According to MS1, Heusler TmAg2In has a density of states within about 0.2 eV of the Fermi energy of 2.319 states/eV per atom, an average Fermi velocity of 1.550 10⁵ m/s, a spin polarisation near the Fermi level of -82.62 % and a max. atomic spin moment ms of 1.568 μ_B. According to DFT (r2SCAN), a (100)-oriented Y5SnSe4 surface (space group I4/m) (13.7 Å thick film) (remark: doubtful) has a density of states within about 0.2 eV of the Fermi energy of 0.437 states/eV per atom. According to DFT (r2SCAN), the (111) surface of Sc6Sn2O (space group Fm-3m) (15.3 Å film) has a density of states within about 0.2 eV of the Fermi energy of 1.248 states/eV per atom. According to WC, a (11-20)-oriented TiTa2Ru4Al surface (space group R-3m) (10.9 Å thick film) has a density of states within about 0.2 eV of the Fermi energy of 0.519 states/eV per atom. At the r²SCAN+SOC level, the (010) surface of Sc6GeS5 (space group C2/m) (5.5 Å film) shows a density of states within about 0.2 eV of the Fermi energy of 0.383 states/eV per atom. At the DFT (LDA) level, a (100)-oriented Sc2CuGa2 surface (space group P4/mbm) (6.4 Å thick film) shows a density of states within about 0.2 eV of the Fermi energy of 1.010 states/eV per atom. At the hybrid DFT (HSE06) level, La3In2Ga2 (space group C2/m) shows a density of states within about 0.2 eV of the Fermi energy of 0.606 states/eV per atom. At the hybrid DFT (HSE06) level, a (100) film of LaAu2ZnAl (about 8 Å thick, with Ge for the outermost Al) shows a density of states within about 0.2 eV of the Fermi energy of 0.432 states/eV per atom. At the DFT (r2SCAN) level, the (110) surface of Co4Pt5Ni (space group P4/mmm) (5.7 Å film) shows a density of states within about 0.2 eV of the Fermi energy of 0.872 states/eV per atom, a spin polarisation near the Fermi level of -65.94 % and a max. atomic spin moment ms of 2.287 μ_B. According to DFT (r2SCAN), a (100)-oriented Sr2PbGe2 surface (space group Cmmm) (6.0 Å thick film) has a density of states within about 0.2 eV of the Fermi energy of 0.812 states/eV per atom. At the HISS level, Zr3RuFe2 (space group P4/mmm) (remark: doubtful: the cells may be in different spin or electronic states, so their differences needn't come from the stated change) shows a density of states within about 0.2 eV of the Fermi energy of 0.298 states/eV per atom, a spin polarisation near the Fermi level of 23.77 % and a max. atomic spin moment ms of 1.683 μ_B. According to DFT-PBEsol, a (100)-oriented ScZrIn surface (space group I4mm) (8.2 Å thick film) has a density of states within about 0.2 eV of the Fermi energy of 1.162 states/eV per atom. According to DFT (r2SCAN), a (001)-oriented BaPdSn surface (space group P2_13) (3.5 Å thick film) (remark: doubtful) has a density of states within about 0.2 eV of the Fermi energy of 0.787 states/eV per atom. At the DFT-PBEsol level, a (110)-oriented Sc2PdAu surface (space group P4/mmm) (9.4 Å thick film) (remark: doubtful) shows a density of states within about 0.2 eV of the Fermi energy of 0.856 states/eV per atom. According to HSEsol+SOC, the (110) surface of MgTaRh2 (space group P4/mmm) (8.6 Å film) has a density of states within about 0.2 eV of the Fermi energy of 0.451 states/eV per atom. At the hybrid DFT (HSE06) level, a (010)-oriented SrCaAg surface (space group C2/m) (8.7 Å thick film) shows a density of states within about 0.2 eV of the Fermi energy of 0.693 states/eV per atom. According to r²SCAN+SOC, a (110)-oriented Ta4Mo5 surface (space group I4/mmm) (20.3 Å thick film) has a density of states within about 0.2 eV of the Fermi energy of 0.670 states/eV per atom. At the DFT (LDA) level, a (110)-oriented Ag4CuAl3 surface (space group P2/m) (4.9 Å thick film) shows a density of states within about 0.2 eV of the Fermi energy of 0.336 states/eV per atom. At the DFT-PBEsol level, the (100) surface of Y2Cu2O5 (space group C2/m) (22.9 Å film) shows a density of states within about 0.2 eV of the Fermi energy of 0.305 states/eV per atom. According to DFT (LDA), a (101)-oriented MoSi2-type Au2Al surface (15.6 Å thick film) has a density of states within about 0.2 eV of the Fermi energy of 0.238 states/eV per atom. According to MS0, Sr2AgGa (space group Amm2) has a density of states within about 0.2 eV of the Fermi energy of 0.778 states/eV per atom and an average Fermi velocity of 4.274 10⁵ m/s. At the r²SCAN+SOC level, a (100)-oriented RhCu5 surface (space group Cmmm) (3.7 Å thick film) (remark: doubtful) shows a density of states within about 0.2 eV of the Fermi energy of 0.584 states/eV per atom. According to MS-PBEl, a (001)-oriented film of LaRuIn4 (thickness ≈ 15 Å, indices referred to the ordered cell, Sn substituted for the outermost In) has a density of states within about 0.2 eV of the Fermi energy of 0.403 states/eV per atom. At the DFT (r2SCAN) level, a (100)-oriented ScAgGa surface (space group Immm) (8.9 Å thick film) shows a density of states within about 0.2 eV of the Fermi energy of 0.745 states/eV per atom. At the DFT-PBEsol level, the (010) surface of NaNiO2 (space group Pmmn) (11.3 Å film) shows a density of states within about 0.2 eV of the Fermi energy of 0.270 states/eV per atom. According to DFT (r2SCAN), a (0001)-oriented La2Pd6B surface (space group P-3m1) (15.9 Å thick film) has a density of states within about 0.2 eV of the Fermi energy of 0.318 states/eV per atom. At the HSEsol level, Sc4PS4 (space group I4/m) shows a density of states within about 0.2 eV of the Fermi energy of 0.234 states/eV per atom. At the hybrid DFT (HSE06) level, a (110)-oriented Fe4Ir surface (space group I4/m) (4.6 Å thick film) shows a density of states within about 0.2 eV of the Fermi energy of 0.353 states/eV per atom, a spin polarisation near the Fermi level of -21.78 % and a max. atomic spin moment ms of 3.407 μ_B. At the PBEsol+SOC level, NbMnCoGa (space group F-43m) shows a density of states within about 0.2 eV of the Fermi energy of 0.277 states/eV per atom. At the DFT-PBEsol level, a (100)-oriented Rh3Pt7 surface (space group C2/m) (6.9 Å thick film) (remark: doubtful) shows a density of states within about 0.2 eV of the Fermi energy of 1.867 states/eV per atom. At the HSE03 level, the (001) surface of Pd3AsSe (space group C2/m) (12.8 Å film) shows a density of states within about 0.2 eV of the Fermi energy of 0.524 states/eV per atom. At the hybrid DFT (HSE06) level, the (10-10) surface of CoSn (space group P63/mmc) (6.7 Å film) shows a density of states within about 0.2 eV of the Fermi energy of 0.397 states/eV per atom.